Calculated properties

| compound | symmetry | system | functional | remark | result | expt. |
|---|---|---|---|---|---|---|
| MnCdSe2 | R-3m | - | WC | - | total magnetic moment per atom 0.6 μ_B/atom | - |
| zinc sulphide | P3m1, trigonal | +2% equibiaxial strain in (11-20), other strain components zero | DFT (PBEsol) | - | lowest zone-center optical phonon frequency (negative if imaginary) 27.47 cm-1; ε∞ (isotropic average) 6.112; n∞ (orientational average) 2.472 | unstrained ZnS (zincblende, F-43m): electronic permittivity = 5.07, refractive index = 2.25 (at 10600 nm) |
| CrPdNi4 | F-43m, cubic | - | PET-OMat-S (machine-learned potential) | not the ground state; without LO-TO splitting | highest-frequency Γ mode without LO–TO splitting 426 cm-1 | - |
| RbNaPtH2 | R3m, rhombohedral | - | DFT (r2SCAN) | - | electron effective mass 0.54 m_e | - |
| NbAuZn2 | Cmmm, orthorhombic | - | BEEF-vdW | - | D(E) averaged from about 0.4 eV below to about 0.4 eV above EF 0.437 states/eV per atom | - |
| tricalcium tungstate | C2/m, monoclinic | - | AK13 | doubtful | hole eff. mass (directional harmonic avg.) 6.404 m_e | - |
| Ga5AlAs4Bi2 | P3m1, trigonal | lattice parameters set to Ga5AlAs4Sb2 values | DFT (LDA) | - | calculated E_gap 0.0 eV | - |
| Ta2CoNi3 | R-3m, rhombohedral | - | DFT (r2SCAN) | doubtful: the cell and its end members may not have kept one structure | ΔH_mix relative to TaCo2 (Fd-3m) and TaNi2 (Fd-3m) 5.288 meV atom⁻¹ | - |